With HSE06, we obtain for a P-on-O substitution in α-SnO a r_min(P–Sn), charge state q = -1 of 2.49 angstrom and an off-centre displacement of the P atom at charge -1 of 0.13 angstrom.